{"formula": "previously adsorbate-free (110) face of rutile-structure SnO2 loaded with 2.3 HCl per square nanometer", "case": "1.29 nm² cell", "xc": "r2SCAN+rVV10", "remark": "from a provisional projection; sensitive to the slab's thickness", "mean ICOHP of the intact back bonds to Sn before the modification (surface O bonded to 1 H of the added atoms) [eV]": -6.07, "mean ICOHP of the intact back bonds to Sn after the modification (surface O bonded to 1 H of the added atoms) [eV]": -4.21}